Compound	Space group	Theory	Volume per atom [Å³/atom]
ScSbSe2	C2/m, #12	r²SCAN+rVV10	27
Cu2Sn2O5	P4/mmm, #123	r²SCAN+rVV10	15